r2SCAN+D3(BJ) run on CaLa2As2 (P4/mbm, tetragonal), (100) surface, t_film = 12.0 Å finished: density of states within about 0.2 eV of the Fermi level = 0.563 states/eV per atom
HISS run on Sc2S3 (R-3c, rhombohedral) finished: calculated smallest direct gap = 3.355 eV; vs observed: Sc2S3 (Fddd): band gap = 2.8 eV
hybrid DFT (HSE06) run on Ga2Al2BN5 (Imm2, orthorhombic) finished: calculated widest gap near the Fermi level = 4.239 eV, calculated gap between filled and empty levels = 4.239 eV
rev-vdW-DF2 run on PbSnTe2 (Amm2, orthorhombic), two-dimensional crystal, 1 ML (remark: doubtful) finished: ionization energy = 4.33 eV
HSE06+D3(BJ) run on ordered Al2Se0.5S2.5 (Cm, monoclinic) finished: bulk modulus = 51 GPa
DFT (r2SCAN) run on WPtAu (P4/nmm, tetragonal), (100) surface, t_film = 5.5 Å finished: work function = 4.96 eV
DFT (PBEsol) run on MgAgAs-type ErNiSb, (110) surface, t_film = 6.6 Å finished: work function = 3.71 eV
DFT (PBEsol) run on Ba2Rh2Zn (R-3m), (11-20) surface, 6.7 Å film finished: surface energy = 0.69 J/m2
DFT (PBEsol) run on Hf2Se, (0001)-oriented slab, about 12 Å thick, with titanium in place of the outermost hafnium finished: net moment = 0.34 μB/atom
rev-vdW-DF2 run on SnZnSSe (R3m, rhombohedral) finished: calculated smallest direct gap = 0.898 eV
hybrid DFT (HSE06) run on KTcCl3 (Cc, monoclinic), neutral interstitial Cl, vs. pure elements, 40 atoms/cell (remark: doubtful: it includes the strain energy of another functional's geometry) finished: defect formation energy = 0.04 eV
DFT (PBEsol) run on Ag4CdGe2S7 (Cc, monoclinic), Ag-site Pd (site 4 of 4), 1/8 substitution (remark: doubtful) finished: substitution energy = 0.62 eV
PET-OMat-S (machine-learned potential) run on Ta5Cu4Ge4 (I4/m) finished: energy of formation = -0.22 eV/atom
hybrid DFT (HSE06) run on MgBiS2Br (C2/m, monoclinic), (100) surface, t_film = 18.9 Å finished: electron affinity = 3.71 eV
DFT (r2SCAN) run on AuIn2 (I4/mcm, tetragonal) finished: bulk modulus = 74 GPa
DFT (PBEsol) run on tetragonal SrMoO4, Sr-site Ca, 1/8 substitution finished: calculated widest gap near the Fermi level = 3.660 eV, calculated gap between filled and empty levels = 3.660 eV
DFT (r2SCAN) run on Ba8Sr2Ca (P-1, triclinic) finished: density of states within about 0.4 eV of the Fermi level = 1.450 states/eV per atom
DFT (PBEsol) run on Pd9AuSn2 (P4/mmm), neutral Sn-on-Pd antisite (site 1 of 4), 24-atom cell finished: density of states within about 0.4 eV of the Fermi level = 0.571 states/eV per atom
HSE12s run on Au2AgZn (P4/mmm, tetragonal) finished: density of states within about 0.2 eV of the Fermi level = 0.228 states/eV per atom, mean Fermi velocity = 13.34 10⁵ m/s
HISS run on SrGaAlSe4 (P4/nbm), (100) surface, 3.8 Å film finished: electron affinity = 2.95 eV
TM run on Ta4FeP (P4/mcc, tetragonal) finished: density of states within about 0.4 eV of the Fermi level = 0.806 states/eV per atom
DFT (r2SCAN) run on perovskite YGaO3 (Pnma, orthorhombic), (001) surface, t_film = 10.5 Å finished: surface energy = 1.57 J/m2
DFT (r2SCAN) run on Hf2ZrFe6Al3 (Immm, orthorhombic) (remark: doubtful) finished: bulk modulus = 113 GPa
DFT (r2SCAN) run on VPd2Cu (P4/mmm, tetragonal), (110) surface, t_film = 9.6 Å finished: work function = 4.57 eV